DFT results

K2CdSnO4 (C2) / r2SCAN / energy of formation -1.61 eV/atom
RbPt4Sn12 (Im-3) / r2SCAN / energy of formation -0.34 eV/atom
Zr₂Hf₅N₂ (C2/m) / r2SCAN / energy of formation -0.84 eV/atom
V₂Mg₃O₈ (R3̄m) / r2SCAN / energy of formation -2.82 eV/atom
Rb2Sb4O11 (C2/m) / HSE06 / energy of formation -1.52 eV/atom
LaZrSbO6 (P312) / PBE0 / energy of formation -2.80 eV/atom
SnAg₂F₈ (C2/m) / r²SCAN+rVV10 / energy of formation -1.93 eV/atom
Cd₄TeS₃ (R3m) / r²SCAN+rVV10 / energy of formation -0.68 eV/atom
Mg2VO4 (I4/mmm) / r2SCAN / energy of formation -2.50 eV/atom
Ti₃GeN₂ (P6₃/mmc) / r2SCAN / energy of formation -1.51 eV/atom
Pt₂CaGe₂ (P4/nmm) / r2SCAN / energy of formation -0.84 eV/atom
thortveitite-type Ca2As2O7 (C2/m) / r²SCAN+rVV10 / energy of formation -2.31 eV/atom
PdMn₃ (P4̄m2) / r2SCAN / energy of formation -0.27 eV/atom
Ga₂CuRh (Cmme) / r2SCAN / energy of formation -0.47 eV/atom
VBaTlO₄ (Pnma) / r2SCAN / energy of formation -2.59 eV/atom
MoOs3 (Pm-3m) / r2SCAN / energy of formation 0.04 eV/atom